Calculated properties

RPBE//rev-vdW-DF2 gives the reaction Ru(EtCp)2* → Ru(EtCp)* + (EtCp)* on Ru(10-15) an energy of the transition state relative to the gas-phase reactant of 0.29 eV.